Al<sub>3</sub>P<sub>2</sub>As (space group P3m1), [11-20], [1-100] shear strain component = +3.38% | GGA-PBEsol | orientationally averaged effective hole mass (harmonic average): 0.317 m_0 | energy relative to the unstrained structure: 3.607 meV per atom | shear component of the stress tensor: 1.613 GPa
Cd3ZnSe4 (space group Cm), +2% biaxial strain in the (010) plane, other dimensions held | GGA-PBEsol | orientationally averaged effective hole mass (harmonic average): 0.148 m_0 | mean biaxial stress (tension positive): 2.276 GPa
LiCu<sub>7</sub>O<sub>4</sub> (space group C2/m) | PBE+D4 (remark: doubtful) | orientationally averaged effective hole mass (harmonic average): 0.460 m_0
SrHgO<sub>2</sub> (space group Pnma) | r2SCAN+D4 | orientationally averaged effective hole mass (harmonic average): 0.699 m_0
anti-Ruddlesden–Popper Ca<sub>4</sub>As<sub>2</sub>O (space group I4/mmm) | PBE+D3 | orientationally averaged effective hole mass (harmonic average): 0.334 m_0
CdZnSSe (space group P3m1) | r²SCAN | orientationally averaged effective hole mass (harmonic average): 0.397 m_0
Ba<sub>2</sub>ZrPbO<sub>6</sub> (space group Fm-3m), ε<sub>biax</sub> = +1.5% in the (111) plane | WC | orientationally averaged effective hole mass (harmonic average): 1.348 m_0
NbOCl3 (space group P42/mnm), at 1.5 GPa | r2SCAN+D3(BJ) | orientationally averaged effective hole mass (harmonic average): 1.499 m_0
Zn<sub>2</sub>NI (space group P3m1) | PBE+D3(BJ) (remark: doubtful: the gap is so narrow that the bands may be inverted) | orientationally averaged effective hole mass (harmonic average): 0.117 m_0
CaCO<sub>3</sub> (space group Pnma), +1% [001] uniaxial strain | GGA-PBE (remark: doubtful) | orientationally averaged effective hole mass (harmonic average): 2.829 m_0
WMo<sub>2</sub>S<sub>6</sub> (space group Cm), ε<sub>biax</sub> = +1.5% in the (001) plane | vdW-DF2 | orientationally averaged effective hole mass (harmonic average): 0.737 m_0
RbKH<sub>4</sub>N<sub>2</sub> (space group Pm), -1.5% [100] uniaxial strain | r²SCAN (remark: doubtful) | orientationally averaged effective hole mass (harmonic average): 1.733 m_0
SiGe (space group R3m), ε<sub>biax</sub> = -1% in the (11-20) plane | GGA-PBEsol (remark: doubtful: the gap is so narrow that the bands may be inverted) | orientationally averaged effective hole mass (harmonic average): 0.134 m_0
Ga<sub>2</sub>Al<sub>2</sub>P<sub>3</sub>As (space group Pm), ε<sub>biax</sub> = +1.2% in the (100) plane | GGA-PBEsol | orientationally averaged effective hole mass (harmonic average): 0.278 m_0 | energy relative to the unstrained structure: 3.259 meV per atom | mean biaxial stress (tension positive): 2.127 GPa
SnPb<sub>3</sub>Se<sub>3</sub>Te (space group Pm) | GLLB-SC | orientationally averaged effective hole mass (harmonic average): 0.153 m_0
Ga2AlAs3 (space group Cm) | PBE+SOC | orientationally averaged effective hole mass (harmonic average): 0.115 m_0
cubic KCdF<sub>3</sub> | MS2 (remark: doubtful) | orientationally averaged effective hole mass (harmonic average): 0.978 m_0
YSi2NbO8 (space group I-4m2) | RPBE | orientationally averaged effective hole mass (harmonic average): 2.528 m_0
AlGa<sub>3</sub>O<sub>6</sub> (space group Cm), uniaxial strain ∥ [001]: +2%, transverse dimensions constant | GGA-PBE | orientationally averaged effective hole mass (harmonic average): 3.464 m_0 | energy relative to the unstrained structure: 3.821 meV per atom | σ (uniaxial, tension positive): 6.127 GPa
CdSnMgO<sub>3</sub> (space group P4mm), under 2 GPa | r²SCAN | orientationally averaged effective hole mass (harmonic average): 0.641 m_0
SnBiSbTe<sub>4</sub>, freestanding sheet | LDA | orientationally averaged effective hole mass (harmonic average): 0.148 m_0
NaBr (space group Pm-3m) | GGA-PBE | orientationally averaged effective hole mass (harmonic average): 1.039 m_0
SnSi4C5 (space group R3m), +3% uniaxial strain along [11-20] | LDA | orientationally averaged effective hole mass (harmonic average): 0.608 m_0 | energy relative to the unstrained structure: 12.40 meV per atom | σ (uniaxial, tension positive): 11.72 GPa
Cd2Sc2InGaO8 (space group C2/m), -2% biaxial strain in the (010) plane | SCAN | orientationally averaged effective hole mass (harmonic average): 1.450 m_0
Cd<sub>2</sub>Zn<sub>3</sub>S<sub>4</sub>Se (space group R3m), under 1 GPa | WC | orientationally averaged effective hole mass (harmonic average): 0.327 m_0
Cs<sub>2</sub>SiF<sub>6</sub> (space group Fm-3m), same cell size and shape as Tl<sub>2</sub>SiF<sub>6</sub> | LDA | orientationally averaged effective hole mass (harmonic average): 2.765 m_0
Al<sub>3</sub>SbAs<sub>2</sub> (space group P3m1), ε<sub>biax</sub> = -1.5% in the (0001) plane | GGA-PBE | orientationally averaged effective hole mass (harmonic average): 0.228 m_0 | energy relative to the unstrained structure: 4.992 meV per atom | mean biaxial stress (tension positive): -2.091 GPa
Sc<sub>2</sub>Sb<sub>2</sub>SeTe<sub>5</sub> (space group R3m) | optB88-vdW (remark: doubtful: the gap is so narrow that the bands may be inverted) | orientationally averaged effective hole mass (harmonic average): 0.186 m_0
CdHgZnSe<sub>3</sub> (space group Cm) | r²SCAN | orientationally averaged effective hole mass (harmonic average): 0.149 m_0
InS, freestanding sheet, +1.6% in-plane uniaxial strain perpendicular to the shortest lattice vector | GGA-PBEsol (remark: doubtful) | orientationally averaged effective hole mass (harmonic average): 3.715 m_0
Y<sub>2</sub>InN<sub>3</sub> (space group P-3m1), same cell size and shape as Sc<sub>2</sub>InN<sub>3</sub> | LDA (remark: doubtful: the gap is so narrow that the bands may be inverted) | orientationally averaged effective hole mass (harmonic average): 0.389 m_0
CaB2I8 (space group P-3m1) | PBE+D3(BJ) | orientationally averaged effective hole mass (harmonic average): 1.053 m_0